HSE06 ΔSCF on r²SCAN+rVV10 geometries predicts that a Hf atom (in C4H13HfN2O; bonded to 2 N and O, and to 2 O of the surface) of the adsorbed product of the step O-Hf(NMe2)3* + H2O → O-Hf(NMe2)2(OH)* + HNMe2 (earlier: Hf(NMe2)4 binds at O-H and loses NMe2 as HNMe2) on amorphous HfO₂ surface with OH at an areal density of 6.7 nm⁻² (coverage 0.84 per nm²) (remark: its lab check passed, but had no case like this; one small patch, and a learned potential made the glass; the product may have lower forms; less sure for a transition metal in a compound) has a Hf 4f7/2 chemical shift referenced to the substrate's own Hf 4f7/2 line of -0.20 eV.